First-principles data

| Formula | Symmetry | Method | Shear modulus G [GPa] | E-modulus [GPa] | Poisson's ratio | Calculated density [g/cm3] | Bulk modulus of elasticity [GPa] | Universal anisotropic index |
|---|---|---|---|---|---|---|---|---|
| triclinic Ca3AgC | P-1 | DFT-r2SCAN | 10.9 | 28.4 | 0.30 | 2.87 | 22.4 | 1.7 |